DFT results

1. Ta2WCo9 [R3m], +1.5% uniaxial strain along [11-20]: PET-OMat-S (machine-learned potential) elastic strain energy 2.460 meV/atom, σ (uniaxial, tension positive) 4.434 GPa
2. ordered Ge0.125Si0.875 [Pmm2], +3% shear strain between [100] and [010]: GFN1-xTB (tight binding) elastic strain energy 2.063 meV/atom, shear stress component 0.989 GPa
3. FeNiB2 [Amm2], -1.5% biaxial strain in the (001) plane: PBEsol (remark: doubtful) elastic strain energy 5.790 meV/atom
4. CoCu [P63/mmc], +1.6% uniaxial strain along [1-100], other dimensions held: MEAM (force field) elastic strain energy 2.572 meV/atom, σ (uniaxial, tension positive) 4.379 GPa
5. CdHgBr2I2 [P-4m2], +1.5% biaxial strain in the (001) plane: PBE+D3(BJ) elastic strain energy 0.834 meV/atom, mean in-plane normal stress in the tension-positive convention 0.254 GPa
6. Sr3GeS [P3m1], +1% biaxial strain in the (0001) plane: SevenNet-l3i5 (machine-learned potential) elastic strain energy 1.311 meV/atom, mean in-plane normal stress in the tension-positive convention 0.618 GPa
7. Cd2SSe [P-4m2], +3.6% shear strain between [100] and [001]: MACE-MPA-0 (machine-learned potential) elastic strain energy 2.367 meV/atom, shear stress component 0.750 GPa
8. ZnTlGaO4 [R3m], -1% uniaxial strain along [11-20]: PET-OMAD-S (machine-learned potential) elastic strain energy 0.487 meV/atom, σ (uniaxial, tension positive) -1.262 GPa
9. NaLiTaNbO6 [R3], +3.6% uniaxial strain along [0001]: MACE-MPA-0+D3(BJ) (machine-learned potential) elastic strain energy 4.550 meV/atom, σ (uniaxial, tension positive) 3.026 GPa
10. A-type Y2O3 [P-3m1], +3% biaxial strain in the (11-20) plane: PBEsol elastic strain energy 14.23 meV/atom, mean in-plane normal stress in the tension-positive convention 5.822 GPa
11. TaNbV [Imma], -2.25% biaxial strain in the (001) plane, other dimensions held: PET-OMat-S (machine-learned potential) elastic strain energy 22.19 meV/atom, mean in-plane normal stress in the tension-positive convention -9.819 GPa
12. ferroelectric lithium metatantalate, -0.5% uniaxial strain along [11-20]: LDA elastic strain energy 0.176 meV/atom, σ (uniaxial, tension positive) -1.092 GPa
13. GaAs (gallium(III) arsenide), +1.5% shear strain between [110] and [001]: GFN1-xTB (tight binding) elastic strain energy 0.541 meV/atom, shear stress component 0.501 GPa
14. cubic perovskite strontium titanium oxide, +1% biaxial strain in the (111) plane: rigid-ion Morse (force field) elastic strain energy 2.783 meV/atom, mean in-plane normal stress in the tension-positive convention 3.630 GPa
15. ordered In0.5Ga0.5Sb [P3m1], -3.6% biaxial strain in the (10-10) plane, other dimensions held: PBEsol elastic strain energy 31.75 meV/atom, mean in-plane normal stress in the tension-positive convention -4.734 GPa
16. m-zirconium oxide, +3% biaxial strain in the (001) plane, other dimensions held: PBEsol elastic strain energy 30.91 meV/atom, mean in-plane normal stress in the tension-positive convention 13.24 GPa